DFT results

amorphous InGaZnO4 of low density (5.53 g/cm³), O atom (neighbours Ga at 1.91 Å (which has 5 O), Zn at 2.01 Å (4 O), Zn at 2.03 Å (4 O), Zn at 2.19 Å (5 O)), defect-free, quenched sample 5, 1 eV broadening, energy scale calibrated to ZnO's measured peak by LAK with a full core hole on r²SCAN geometries (remark: such values missed their lab check; a learned potential made the glass) => energy position of peak 5 of 5 in the O K-edge X-ray absorption near-edge structure 547.3 eV
hafnium monocarbide (space group No. 225), B(i), in 1 bar B2H6 + 1 bar H2, provided no compound precipitates by r²SCAN+rVV10 on rescaled r²SCAN geometries (remark: not checked against measurements) => log10 of the boron solubility (atoms per host atom) at 100 °C -32.5, log10 of the boron solubility (atoms per host atom) at 400 °C -15.5, log10 of the boron solubility (atoms per host atom) at 800 °C -7.5
amorphous In-Zn oxide (In:Zn = 2:1), In atom (bonded to 6 O at 2.13 to 2.35 Å) (the higher in coupling of 2 such), defect-free, quenched sample 3 by LAK on r²SCAN geometries (remark: such values missed their lab check, which had only other elements; a learned potential made the glass) => ¹¹⁵In quadrupolar coupling constant C_Q -81 MHz
polar Pca2₁ phase of Hf0.5Zr0.5O2 with 6.25 cat.% Al and compensating vacancies on 1.56% of O sites, (001) film, εxx = εyy = +1%, single SQS cell (Hf15Zr15Al2O63), lowest unconstrained switching pathway found, 32 f.u. switched by r²SCAN+rVV10 => volume per cation at the transition state 33.88 Å^3, calculated band gap (at the transition state) 3.85 eV
bare CoSi2(111), ending in a Si-Co-Si trilayer, ordered monolayer of the phosphonic acid C8H19O3P (R-PO(OH)2 → RPO3H* + ½ H2, R = octyl), Γ = 3.28 molecules nm⁻², 2/cell by optB88-vdW on rev-vdW-DF2 geometries (remark: this kind of calculation missed its lab check; such changes were mostly too negative; noisy by about 0.05 eV; includes a rearrangement of the surface) => work function change upon coating -2.32 eV
antimony-doped R3m InGaZnO4 with a dopant concentration of 1.4×10²¹ cm⁻³ (11.1% of the zinc sites), layered Ga/Zn ordering, periodically repeated neutral impurities of Cs symmetry, r2SCAN lattice of the pure host crystal, spin-orbit coupling not included by HSE06 on r²SCAN geometries (remark: this method missed its lab check; another form is close in energy, and other methods may prefer it) => m*_opt ∥ c (undoped host, rigid bands, same n) 0.534 m_0, optical effective mass perpendicular to the c axis (undoped host, rigid bands, same electron concentration) 0.424 m_0
Si(100)-(2×1):H,OH (one of each per dimer, OH at the same end of every dimer in a row), band of the Si-O stretch of O bonded to Mo and Si (mixed with the Mo-O stretch of O bonded to Mo and Si; one mode per cell) at the reacting site before the step O-H* + O-MoO2Cl* → (O)2MoO2* + HCl (earlier: MoO2Cl2 binds at O-H and loses Cl as HCl), cell covering 1.2 square nanometres by PBEsol (remark: not checked against measurements; another conformer than in r2SCAN+rVV10) => infrared intensity per cell for polarization perpendicular to the surface 3.0 km/mol
aluminum nitride, H(i)–Be(Al) pair, μ_tot(q = -1) = 1 μB, μ_tot(q = -2) = 0 μB by HSE06 (remark: one charge is never the lowest (negative U); the pair isn't bound at some charges; such values missed their lab check) => emission bandwidth at 0 K for electron capture by a center of charge -1 0.84 eV, emission bandwidth at 0 K for hole capture by a center of charge -2 0.64 eV
gallium(III) arsenide, H(i)–B(Ga) pair, charge -1, C3v symmetry, local vibrational mode: the highest of 4, mainly a stretch of B-H by PBEsol at r²SCAN's lattice => harmonic vibrational frequency (64-site supercell, single k-point) 2325 cm-1
Ge at the coincidence interface of Cu(111) with N-terminated WC-type TaN(0001), one solute atom per 0.66 nm², matched at 4:3 surface cells, rotated by 30°, TaN strained by -0.6% and -0.6% by PBEsol (remark: not checked against measurements; an idealized interface, with no sites tried inside the TaN) => E_seg,min (from a bulk Cu substitutional site, negative if bound) -0.05 eV
monoclinic HfO2 (space group P21/c), Lu on Hf's site next to W on Hf's site, charge 0, spin 1/2, about C1 symmetry, nucleus: O with 1 W at 1.93 Å and 2 Hf at 2.15 to 2.17 Å, 1.93 Å from the atom with the most spin by r²SCAN on HSE06 geometries (remark: in a test radical the isotropic part was over 25% off the all-electron value) => ¹⁷O isotropic hyperfine coupling constant -0.05 MHz, ¹⁷O anisotropic hfi parameter (A∥ − a)/2 -5.42 MHz
the aqueous cleavage of the Hf-N bond of Hf(OH)3-NHHf(OH)3 (a cluster model of the oxidised surface of a nitride of Hf) by HF, 3 further explicit waters, etchant at 1 mol/L, a path on which the metal first binds the new group by PBE0-D3(BJ)/SMD//B3LYP-D4 (remark: this method missed its lab check; includes the metal's uptake of water; the metal may hold too few waters; forms with a further bridge, which can be much lower, were left out) => ΔG(separated reactants → intermediate) at 25 °C, with the bond still intact and a new ligand other than water on the metal -184.6 kJ mol⁻¹
wurtzite BeO (space group P63mc), B on Be's site, charge -1, Cs symmetry by HSE06 at r²SCAN's lattice => average distance between the defect B atom and 3 neighboring O atoms 1.533 Å
amorphous In-Zn oxide (In:Zn = 1:2), In atom (bonded to 6 O; 3.99 Å from the defect) at an O vacancy holding one H (charge +1; as H on metal; the missing O was bonded to 4 Zn; nearest metals Zn at 1.8 Å, Zn at 1.8 Å, Zn at 2.0 Å, Zn at 2.4 Å and Zn at 3.1 Å) by HSE06 on r²SCAN geometries (remark: such values missed their lab check, which had only other elements; a learned potential made the glass) => ¹¹⁵In quadrupolar coupling constant C_Q 181 MHz
OH-terminated α-cristobalite SiO2(101), 4.9 single SiOH/nm², reaction O-Cu(dmap)* + H2O → O-Cu(OH)* + Hdmap (co-reactant's ligand exchange; following O-H* + Cu(dmap)2 → O-Cu(dmap)* + Hdmap; the grafted Cu is bonded to one O and one OH of the surface; dmap = 1-dimethylamino-2-propoxo), cell cross-section 1.63 nm² parallel to the surface by transition-state theory on r²SCAN+rVV10 (remark: this method missed its lab check on barriers; the products lie above the transition state; the reference surface relaxed to a lower form) => base-10 logarithm of the per-site rate (s⁻¹, per free site) of barrier crossing from the gas at 1 Torr and 100 °C -1.1, base-10 logarithm of the per-site rate (s⁻¹, per free site) of barrier crossing from the gas at 1 Torr and 200 °C -0.5, base-10 logarithm of the per-site rate (s⁻¹, per free site) of barrier crossing from the gas at 1 Torr and 300 °C -0.1, base-10 logarithm of the per-site rate (s⁻¹, per free site) of barrier crossing from the gas at 1 Torr and 400 °C 0.3, log10 of the rate constant in s⁻¹ from the adsorbed state at 100 °C 1.0, log10 of the rate constant in s⁻¹ from the adsorbed state at 200 °C 3.5
the reaction CH3OH* → CH3O* + H* on Ir(111) precovered with 1.9 acac per nm², 1.61 nm² cell, acac: acetylacetonate by RPBE//rev-vdW-DF2 (remark: the barrier may be too high, as the path starts above the reactants' lowest state) => activation barrier for the back reaction starting from separately adsorbed products 0.43 eV
Ag adatom on Al(110) by RPBE (remark: the same calculation in r2SCAN+rVV10 missed its lab check on metal adatoms) => E_ads (vs. isolated atom, negative = bound) -2.255 eV
magnesia, H(i)–N(O) pair, charge +1, spin 1/2, about Cs symmetry, nucleus: O with 6 Mg at 2.10 to 2.12 Å, 2.96 Å from the atom with the most spin, mean of 2 alike by r²SCAN on HSE06 geometries => quadrupolar coupling constant χ of oxygen-17 0.33 MHz, atomic spin population (Voronoi partitioning) 0.015 electrons
amorphous InGaO_x (In/Ga = 1/1), O atom (bonded to 1 In and 2 Ga; 2.74 Å from the defect) at an O vacancy holding one H (charge -1; as H on metal; the missing O was bonded to 2 In and 2 Ga; nearest metals Ga at 2.3 Å, In at 2.3 Å, Ga at 2.5 Å, In at 2.7 Å and Ga at 2.8 Å) by LAK on r²SCAN geometries (remark: such values missed their lab check; a learned potential made the glass; it may ionize in a larger cell; metals trap two of the electrons, and in HSE06 such forms are almost never as stable as charge +1) => ¹⁷O quadrupole coupling constant (C_Q) 6.06 MHz
nickel monoaluminide (space group No. 221), random distribution of Zr on the Al sublattice, Al-site fraction 6%, overall site fraction 2.8/100, no phonons, direction-averaged by LDA + Kubo-Greenwood on PBEsol geometries => residual resistivity ρ0 25.7 μΩ-cm, residual resistivity per unit defect concentration 9.1 μΩ cm per % of sites
fragmentation of adsorbed Al(C2H5)F into AlF and C2H5 adspecies on Al-terminated Ni2Al3(10-11) by harmonic transition-state theory on rev-vdW-DF2 (remark: this method missed its lab check on barriers; the barrier may be too low, as DFT didn't follow the whole path) => log10 of the rate constant of the forward reaction in s⁻¹ at 200 °C 8.4, log10 of the rate constant of the forward reaction in s⁻¹ at 300 °C 9.1, log10 of the rate constant of the forward reaction in s⁻¹ at 400 °C 9.6, base-10 logarithm of the per-site reverse rate constant in s⁻¹ at 300 °C and unit coverages 5.7
ruthenium metal (space group No. 194), atomic bromine adsorbed on the (0001) surface, one Br atom for each 8.1 Å of step, attached to 2 Ru on the edge of the square-microfaceted close-packed A step, on a non-reconstructed (01-19) vicinal face whose terraces average 10.5 Å across and are bounded alternately by A and B steps by PBEsol (remark: converged only to about 0.04 eV) => WF shift vs. the pristine surface 0.03 eV
the reaction Rh(CH2CHCH)* → Rh* + CH2CHCH* on Rh(100) by harmonic transition-state theory on rev-vdW-DF2 (remark: this method missed its lab check on barriers) => log10 of the rate constant of the forward reaction in s⁻¹ at 200 °C 10.4, log10 of the rate constant of the forward reaction in s⁻¹ at 300 °C 10.8, log10 of the rate constant of the forward reaction in s⁻¹ at 400 °C 11.2, base-10 logarithm of the per-site reverse rate constant in s⁻¹ at 300 °C and unit coverages 9.7
Mo atom inserted into amorphous Ge2As3Se5, in charge state +1, EF = (E_VBM + E_CBM)/2, averaged over the most favourable site per cell by HSE06 on r²SCAN geometries (remark: not checked against measurements; a learned potential made the glass; the guest binds to a flaw of the glass in some cells) => solution energy referenced to the isolated Mo atom -4.56 eV